First-principles data

formula  space group  case  method  remark  result
ScAgSrSe3  #62  Se-site vacancy (V_Se), multiplicity 4, Wyckoff letter c, fractional position 0.12, 0.25, 0.87  hybrid DFT (HSE06)  further charges may be stable  transition level above valence band (+2/0) 0.35 eV; transition level below conduction band (+2/0) 1.35 eV
Y3VO5(OH)3  P21/m  (001) surface, ending in 2 O over 3 H  r²SCAN+U  -  outer atoms move out from slab middle (O) 0.22 Å